DFT results

Formula	System	Method	Substitution energy [eV]
AlB2-type magnesium diboride	point defect Ti_Mg, 1 in 8	GGA-PBEsol	-2.22